K4In4AsP3 (space group P1); PET-MAD-S 1.6+D3(BJ) (machine-learned potential); highest Γ-point phonon frequency of the simulation cell: 282.4 cm^-1; ΔH$_{mix}$ relative to KInP (C2/m) and KInAs (C2/m): 1.162 meV per atom
Al3In5P2Sb6 (space group Pm); PET-OMat-S (machine-learned potential); highest Γ-point phonon frequency of the simulation cell: 386.6 cm^-1; ΔH$_{mix}$ relative to Al$_{4}$PSb$_{3}$ (R3m) and In$_{4}$PSb$_{3}$ (R3m): 11.54 meV per atom